{"compound": "bismuth(0001) surface", "space_group": "R-3m, No. 166", "system": "A7 structure, 16.6 Å slab, relaxed in the 1×1 cell, cut between atomic planes 2.53 Å apart, for the outermost Bi atom", "method": "r2SCAN", "outward displacement from the ideal bulk position [angstrom]": 0.03, "in-plane displacement from the bulk position [angstrom]": 0.00, "q_Bader [e]": -0.02, "minimum Bi-Bi distance [angstrom]": 3.071}
{"compound": "first transition state for NH3-assisted hydrolysis of the Si–N bond in the silicon nitride cluster model Si(NHSiH3)2F-NHSiH3 in aqueous solution", "system": "3 further explicit waters, etchant at 1 mol/L, associative path; at this point: Si-O forms and H transfer", "method": "ωB97M-V/SMD//B3LYP-D4", "Si(central)–N(leaving) Wiberg index": 0.78, "IAO charge on the central Si atom [e]": 1.81, "q_IAO(leaving N) [e]": -1.19, "Wiberg bond order (WBO) of the forming silicon–oxygen bond": 0.13}